## AgBa2As (R3m), fixed Ba2AgP cell
LDA results
calculated bandgap: 0.63 eV

## P2Se5 (Fdd2)
r2SCAN50 results
calculated bandgap: 5.20 eV